Calculated properties

Within optB88-vdW, tetragonal ordered NiWSi1.5Ge0.5 [P4mm] (+4.5% shear deformation between [100] and [001]) is found to have a N(E) within ~0.2 eV of EF of 0.736 states/eV per atom.
Within HSEsol, tetragonal Ti2SiPTe2 [P-4m2] is found to have a N(E) within ~0.2 eV of EF of 0.253 states/eV per atom.
Ni5Si [P-62m] was studied in r2SCAN meta-GGA, where its N(E) within ~0.2 eV of EF equals 1.194 states/eV per atom.
Within DFT-LDA, MoNi4 [I4/m] (+1% biaxial strain in the (110) plane) is found to have a N(E) within ~0.2 eV of EF of 1.052 states/eV per atom.